Simulation summary

With r²SCAN+rVV10, we obtain for a capacitor at V = 0 (film: wurtzite Al0.75Y0.25N (0001), both electrodes: TaN (111) with Ta termination) (8 cation layers, ordered alloy whose minority cations form zigzag chains, rocksalt TaN pseudomorphic to the film, single ferroelectric domain, abrupt junctions) (remark: not checked against measurements; the electrode is strained by up to 7.8%; an electrode reconstructed) a bulk-normalized out-of-plane polarization at the film's midplane of 101 %.
Calculations on a zero-bias junction of FE Hf0.5Zr0.5O2(001) (Pca2_1) with B-terminated TiB2(0001) on both sides (tFE = 8 cation layers, ordered alloy, TiB2 (AlB2 type) strained to match the FE, single domain, abrupt electrode/FE interfaces, P = 0 for cubic fluorite) with r²SCAN+rVV10 (remark: not checked against measurements) yield a bulk-normalized out-of-plane polarization at the film's midplane of 120 %.
With r²SCAN+rVV10, we obtain for a shorted SrNbO3(001)/PbTiO3(001)/SrNbO3(001) MFM stack (tetragonal P4mm ferroelectric, SrO electrode termination) (17 cation layers, TiO2-terminated, cubic perovskite SrNbO3 strained to match the film, abrupt interfaces, single domain) (remark: not checked against measurements; carriers spilled into the film in r2SCAN+rVV10, so barriers and fields reflect a pinned band edge, not the interface) a bulk-normalized out-of-plane polarization at the film's midplane of 82 %.
With r²SCAN+rVV10, we obtain for a metal-ferroelectric-metal stack of (001)-oriented P4mm PbTiO3 and Pt(001) electrodes at zero bias (21 cation planes thick, ending in TiO2, fcc Pt strained to fit the film, abrupt single-domain model) (remark: not checked against measurements) a bulk-normalized out-of-plane polarization at the film's midplane of 96 %.
With r²SCAN+rVV10, we obtain for a metal-ferroelectric-metal stack of (001)-oriented P4mm PbZr0.5Ti0.5O3 and Pt(001) electrodes at zero bias (17 cation planes thick, ending in PbO, ordered alloy, fcc Pt strained to fit the film, abrupt single-domain model) (remark: not checked against measurements) a bulk-normalized out-of-plane polarization at the film's midplane of 97 %.
With r²SCAN+rVV10, we obtain for a short-circuited Pt(111)/wurtzite Al0.67Sc0.33N(0001)/Pt(111) capacitor (8 cation planes thick, ordered alloy with zigzag chains of the rarer cation, fcc Pt strained to fit the film, abrupt single-domain model, with 1/3 N added for each outermost cation at its top interface, polarized away from the top interface) (remark: not checked against measurements) a bulk-normalized out-of-plane polarization at the film's midplane of 100 %.
With r²SCAN+rVV10, we obtain for a short-circuited Ru(0001)/Hf0.5Zr0.5O2(111)/Ru(0001) capacitor with a polar Pca2_1 film (6 cation layers, ordered alloy, hcp Ru strained to match the film, abrupt interfaces, single domain, P referenced to cubic fluorite, 1/2 extra H per outermost cation at the top interface, P pointing toward that interface) (remark: not checked against measurements) a bulk-normalized out-of-plane polarization at the film's midplane of 107 %.
Calculations on a shorted capacitor of polar (Pca21) Hf0.5Zr0.5O2 (001) between Ta-ended TaN(111) electrodes (4 cation planes thick, ordered alloy, rock-salt TaN strained to fit the film, abrupt single-domain model, polarization counted from cubic fluorite) with r²SCAN+rVV10 (remark: not checked against measurements; rough, as the film has no bulk-like middle; an electrode reconstructed) yield a bulk-normalized out-of-plane polarization at the film's midplane of 126 %.
With r²SCAN+rVV10, we obtain for a shorted capacitor of polar (Pca21) Hf0.5Zr0.5O2 (001) between Re(0001) electrodes (8 cation planes thick, ordered alloy, hcp Re strained to fit the film, abrupt single-domain model, polarization counted from cubic fluorite) (remark: not checked against measurements; the electrode is strained by up to 5.5%) a bulk-normalized out-of-plane polarization at the film's midplane of 112 %.
Calculations on a zero-bias junction of FE ZrO2(001) (Pca2_1) with Ti-terminated TiN(111) on both sides (tFE = 8 cation layers, B1-TiN strained to the FE lattice, abrupt monodomain model, P vs. cubic fluorite) with r²SCAN+rVV10 (remark: not checked against measurements; a band edge is near the Fermi level in r2SCAN+rVV10, so carriers may spill into the film) yield a bulk-normalized out-of-plane polarization at the film's midplane of 85 %.
With r²SCAN+rVV10, we obtain for a capacitor at V = 0 (film: wurtzite GaN (0001), both electrodes: NiSi2 (111) with Si termination) (8-cation-layer film, CaF2-type NiSi2 strained to the film lattice, abrupt monodomain model) (remark: not checked against measurements; carriers spilled into the film in r2SCAN+rVV10, so barriers and fields reflect a pinned band edge, not the interface) a bulk-normalized out-of-plane polarization at the film's midplane of 102 %.
Calculations on a shorted capacitor of polar (Pca21) Hf0.5Zr0.5O2 (001) between Mo(110) electrodes (8 cation planes thick, ordered alloy, bcc Mo strained to fit the film, abrupt single-domain model, polarization counted from cubic fluorite, with 1/2 N added for each outermost cation at its top interface, polarized toward the top interface) with r²SCAN+rVV10 (remark: not checked against measurements) yield a bulk-normalized out-of-plane polarization at the film's midplane of 101 %.
Calculations on a short-circuited Mo(110)/wurtzite Al0.67Sc0.33N(0001)/Mo(110) capacitor (thickness 10 cation layers, zigzag-chain ordering of the minority cation, bcc-Mo strained to the film's in-plane lattice, single domain, abrupt interfaces) with r²SCAN+rVV10 (remark: not checked against measurements) yield a bulk-normalized out-of-plane polarization at the film's midplane of 102 %.
Calculations on a short-circuited Ta(110)/wurtzite Al0.67Sc0.33N(0001)/Ta(110) capacitor (8 cation planes thick, ordered alloy with zigzag chains of the rarer cation, bcc Ta strained to fit the film, single domain) with r²SCAN+rVV10 (remark: not checked against measurements; the electrode is strained by up to 5.2%; an interface reacted) yield a bulk-normalized out-of-plane polarization at the film's midplane of 101 %.
With r²SCAN+rVV10, we obtain for a shorted capacitor of wurtzite AlN (0001) between NiO2-ended LaNiO3(001) electrodes (8 cation planes thick, cubic perovskite LaNiO3 strained to fit the film, single domain) (remark: not checked against measurements; an electrode reconstructed; an interface reacted) a bulk-normalized out-of-plane polarization at the film's midplane of 100 %.
With r²SCAN+rVV10, we obtain for (001)-oriented o-HfO2 (Pca2_1) between two shorted SrVO3(001) electrodes terminated by VO2 planes (8 cation planes thick, cubic perovskite SrVO3 strained to fit the film, abrupt single-domain model, polarization counted from cubic fluorite) (remark: not checked against measurements; the electrode is strained by up to 7.2%; an electrode reconstructed) a bulk-normalized out-of-plane polarization at the film's midplane of 113 %.
With r²SCAN+rVV10, we obtain for the WSi2(110)/wz-AlN(0001)/WSi2(110) stack in short circuit (8 cation planes thick, tetragonal WSi2 strained to fit the film, abrupt single-domain model) (remark: not checked against measurements; an electrode reconstructed) a bulk-normalized out-of-plane polarization at the film's midplane of 101 %.
With r²SCAN+rVV10, we obtain for a shorted capacitor of polar (Pca21) ZrO2 (001) between NiAl(110) electrodes (8 cation planes thick, CsCl-type NiAl strained to fit the film, abrupt single-domain model, polarization counted from cubic fluorite) (remark: not checked against measurements; the electrode is strained by up to 7.8%; an electrode reconstructed) a bulk-normalized out-of-plane polarization at the film's midplane of 95 %.
Calculations on a shorted capacitor of wurtzite GaN (0001) between N-ended TiN(111) electrodes (8 cation planes thick, rock-salt TiN strained to fit the film, abrupt single-domain model) with r²SCAN+rVV10 (remark: not checked against measurements; the electrode is strained by up to 6.6%; an electrode reconstructed) yield a bulk-normalized out-of-plane polarization at the film's midplane of 100 %.
Calculations on a short-circuited Cr(110)/wurtzite GaN(0001)/Cr(110) capacitor (8 cation planes thick, bcc Cr strained to fit the film, single domain) with r²SCAN+rVV10 (remark: not checked against measurements; an interface reacted; carriers spilled into the film in r2SCAN+rVV10, so barriers and fields reflect a pinned band edge, not the interface) yield a bulk-normalized out-of-plane polarization at the film's midplane of 102 %.
Calculations on a short-circuited Zr(0001)/ZrO2(001)/Zr(0001) capacitor with a polar Pca2_1 film (abrupt-interface single-domain slab with 8 cation planes, film lattice imposed in plane on hcp Zr, zero of polarization at cubic fluorite) with r²SCAN+rVV10 (remark: not checked against measurements; the electrode is strained by up to 6.2%; an electrode reconstructed) yield a bulk-normalized out-of-plane polarization at the film's midplane of 99 %.
Calculations on a shorted SrRuO3(001)/BaTiO3(001)/SrRuO3(001) MFM stack (tetragonal P4mm ferroelectric, SrO electrode termination) (17 cation-containing layers, TiO2 facing the electrodes, film at -0.6% equibiaxial strain, cubic SrRuO3 perovskite strained into registry with it, atomically abrupt, monodomain) with r²SCAN+rVV10 (remark: not checked against measurements) yield a bulk-normalized out-of-plane polarization at the film's midplane of 69 %.
With r²SCAN+rVV10, we obtain for a short-circuited Al(110)/wurtzite AlN(0001)/Al(110) capacitor (ferroelectric: 8 cation layers, single domain, electrodes: FCC Al strained to the ferroelectric, interfaces: abrupt) (remark: not checked against measurements) a bulk-normalized out-of-plane polarization at the film's midplane of 100 %.
Calculations on a short-circuited Au(111)/HfO2(001)/Au(111) capacitor with a polar Pca2_1 film (sharp-interface monodomain model, 8 cation planes, fcc Au strained to the film's in-plane cell, cubic fluorite reference for P) with r²SCAN+rVV10 (remark: not checked against measurements; an electrode reconstructed) yield a bulk-normalized out-of-plane polarization at the film's midplane of 102 %.
With r²SCAN+rVV10, we obtain for a capacitor at V = 0 (film: wurtzite Al0.67Sc0.33N (0001), both electrodes: CoAl (001) with Co termination) (single-domain ordered alloy film of 8 cation planes, less abundant cation in zigzag chains, atomically sharp contacts to CsCl-type CoAl strained to the film) (remark: not checked against measurements) a bulk-normalized out-of-plane polarization at the film's midplane of 92 %.
Calculations on a shorted capacitor of tetragonal (P4mm) PbZr0.5Ti0.5O3 (001) between IrO2-ended SrIrO3(001) electrodes (17 cation planes thick, ending in PbO, ordered alloy, cubic perovskite SrIrO3 strained to fit the film, abrupt single-domain model) with r²SCAN+rVV10 (remark: not checked against measurements) yield a bulk-normalized out-of-plane polarization at the film's midplane of 90 %.
With r²SCAN+rVV10, we obtain for a shorted Hf0.5Zr0.5O2-based FeCAP (Pca21 phase, (111) orientation) with Pd(111) electrodes (6-cation-plane slab with ordered cations, fcc Pd epitaxially strained to the slab, atomically abrupt contacts, no domain walls, zero of polarization at cubic fluorite) (remark: not checked against measurements) a bulk-normalized out-of-plane polarization at the film's midplane of 94 %.
Calculations on a shorted capacitor of wurtzite AlN (0001) between VN(001) electrodes (8 cation planes thick, rock-salt VN strained to fit the film, abrupt single-domain model) with r²SCAN+rVV10 (remark: not checked against measurements; the electrode is strained by up to 7.3%; an electrode reconstructed) yield a bulk-normalized out-of-plane polarization at the film's midplane of 100 %.
With r²SCAN+rVV10, we obtain for a zero-bias junction of FE HfO2(111) (Pca2_1) with N-terminated MoN(0001) on both sides (6 cation monolayers, single-domain state, abrupt contacts to NiAs-type MoN strained onto the film, P defined relative to centrosymmetric cubic fluorite) (remark: not checked against measurements; the electrode is strained by up to 5.9%; an electrode reconstructed) a bulk-normalized out-of-plane polarization at the film's midplane of 87 %.
Calculations on a shorted capacitor of tetragonal (P4mm) PbTiO3 (001) between VN(001) electrodes (17 cation planes thick, ending in PbO, rock-salt VN strained to fit the film, abrupt single-domain model) with r²SCAN+rVV10 (remark: not checked against measurements; the electrode is strained by up to 5.3%; carriers spilled into the film in r2SCAN+rVV10, so barriers and fields reflect a pinned band edge, not the interface) yield a bulk-normalized out-of-plane polarization at the film's midplane of 102 %.
Calculations on a zero-bias junction of FE HfO2(001) (Pca2_1) with Zr-terminated ZrN(111) on both sides (tFE = 8 cation layers, B1-ZrN strained to the FE lattice, abrupt monodomain model, P vs. cubic fluorite) with r²SCAN+rVV10 (remark: not checked against measurements; the electrode is strained by up to 6.9%) yield a bulk-normalized out-of-plane polarization at the film's midplane of 92 %.
Calculations on a shorted capacitor of wurtzite AlN (0001) between Ag(110) electrodes (8 cation planes thick, fcc Ag strained to fit the film, abrupt single-domain model) with r²SCAN+rVV10 (remark: not checked against measurements; the electrode is strained by up to 7.0%; an electrode reconstructed) yield a bulk-normalized out-of-plane polarization at the film's midplane of 97 %.